First-principles data

crystal	symmetry	functional	result
half-Heusler MnPdSb	F-43m, No. 216	r2SCAN meta-GGA	3d orbital population per Mn atom (occupied states) 5.5; occupied Mn 3d band center relative to the Fermi level -3.27 eV; 4d orbital population per Pd atom (occupied states) 9.4; occupied Pd 4d band center relative to the Fermi level -3.75 eV; 5s orbital population per Sb atom (occupied states) 1.7; occupied Sb 5s band center relative to the Fermi level -9.77 eV
monoclinic In5Ga4	C2/m, No. 12	r2SCAN meta-GGA	5s orbital population per In atom (occupied states) 1.2; occupied In 5s band center relative to the Fermi level -4.62 eV; 5p orbital population per In atom (occupied states) 1.6; occupied In 5p band center relative to the Fermi level -3.78 eV; 4s orbital population per Ga atom (occupied states) 1.2; occupied Ga 4s band center relative to the Fermi level -5.77 eV
rhombohedral Y8SiSe3S4	R-3m, No. 166	r2SCAN meta-GGA	4d orbital population per Y atom (occupied states) 2.1; 3p orbital population per Si atom (occupied states) 3.2; occupied Si 3p band center relative to the Fermi level -2.25 eV; 4p orbital population per Se atom (occupied states) 4.6; occupied Se 4p band center relative to the Fermi level -4.96 eV; 3p orbital population per S atom (occupied states) 4.6
cubic Y6Pt13Ga4	Im-3m, No. 229	r2SCAN meta-GGA	4d orbital population per Y atom (occupied states) 2.0; occupied Y 4d band center relative to the Fermi level -3.26 eV; 5d orbital population per Pt atom (occupied states) 9.0; occupied Pt 5d band center relative to the Fermi level -3.70 eV; 4s orbital population per Ga atom (occupied states) 1.2; occupied Ga 4s band center relative to the Fermi level -7.70 eV
orthorhombic copper oxychloride	Pnma, No. 62	r2SCAN+U	3p orbital population per Cl atom (occupied states) 5.6; chlorine 3p band centre (filled states only, valence band top at zero) -1.64 eV
triclinic C30H18CuN2O8Re2S10	P-1, No. 2	r2SCAN+rVV10	2p orbital population per N atom (occupied states) 3.5; nitrogen 2p band centre (filled states only, valence band top at zero) -6.41 eV; 1s orbital population per H atom (occupied states) 0.7; hydrogen 1s band centre (filled states only, valence band top at zero) -7.45 eV; 3d orbital population per Cu atom (occupied states) 9.7; copper 3d band centre (filled states only, valence band top at zero) -1.44 eV
Y6IrAs2	P-62m	r2SCAN+rVV10	4p orbital population per As atom (occupied states) 3.9; occupied As 4p band center relative to the Fermi level -3.38 eV
FrGeF5	Imma	r2SCAN meta-GGA	4s orbital population per Ge atom (occupied states) 0.5; germanium 4s band centre (filled states only, valence band top at zero) -6.74 eV; 4p orbital population per Ge atom (occupied states) 0.7; germanium 4p band centre (filled states only, valence band top at zero) -3.70 eV; 2p orbital population per F atom (occupied states) 5.6; fluorine 2p band centre (filled states only, valence band top at zero) -1.68 eV